{"compound": "2H-tungsten diselenide", "system": "point defect C_Se", "method": "DD-RSH-CAM", "remark": "further charges may be stable", "zero phonon line (hole capture at charge -1) [eV]": 0.93, "relaxation energy (hole capture at charge -1) [eV]": 0.07, "emission peak if radiative (hole capture at charge -1) [eV]": 0.86, "emission width at 300 K (hole capture at charge -1) [eV]": 0.14}
{"compound": "Sr2ScGaS5", "space_group": "Cmc21", "system": "Ga vacancy", "method": "r²SCAN with HSE06 band edges", "zero phonon line (hole capture at charge 0) [eV]": 1.57, "relaxation energy (hole capture at charge 0) [eV]": 1.38, "mean phonon energy (hole capture at charge 0) [meV]": 13, "lower bound on the Huang Rhys factor (hole capture at charge 0)": 102.1, "classical barrier to nonradiative capture (hole capture at charge 0) [eV]": 0.01}